First-principles data

r2SCAN meta-GGA predicts that VHfZrNbO8 (space group No. 82) (at 6 GPa) has a dilatation ΔV/V of -2.913 %.
PBE+D3(BJ) gives InVTe4 (space group No. 10) an average volume per atom of 27.1 Å^3/atom.